First-principles data

Ti3NbMoAl (I4/mmm) by DFT-PBEsol => B_0 142 GPa
CuInSe2 (P3m1) by PET-OMat-S (machine-learned potential) => B_0 50 GPa [lab value: CuInSe2 (chalcopyrite, I-42d): bulk modulus 48 GPa]
Mn2FeNi9 (P-3m1) by MACE-MPA-0 (machine-learned potential) => B_0 201 GPa
MgIn4GaO8 (R3m) by DFT-PBEsol => B_0 142 GPa
2H-GeC by PET-OMAD-S (machine-learned potential) => B_0 177 GPa
Bi2O2ClI (P4mm) by DFT-PBEsol => B_0 33 GPa
AgInSiS4 (I-4) by PET-OMat-S (machine-learned potential) => B_0 31 GPa
RhAgCu4 (P4/mmm) by DFT-PBEsol => B_0 170 GPa
Hf2SnN (R-3m) by PET-MAD-S 1.6 (machine-learned potential) => B_0 134 GPa
MgLaSn (I4/mmm) by DFT-PBEsol => B_0 55 GPa
CaY2S3O (Cm) by DFT-HSE06 => B_0 62 GPa
ordered SbNTe0.5Se0.5 (P-1) by HSE06+D3(BJ) (remark: doubtful: the cell isn't fully relaxed) => B_0 9 GPa